Computed values

FNa5O16Pr4Si4 in I-4, No. 82 by DFT-r2SCAN => ab-plane effective electron mass 0.52 mₑ, m_e*[001] 0.57 mₑ
CaO6TeZr in P312, No. 149 by DFT-r2SCAN => bulk modulus K 103 GPa